Within rev-vdW-DF2, HI on Al/Ni-terminated NiAl(110) (remark: some starts fell apart, so it may be short-lived) is found to have a closest H(ads)–Ni(surf) contact of 1.78 angstrom and a length of the I–H bond in the adsorbed state of 1.77 angstrom.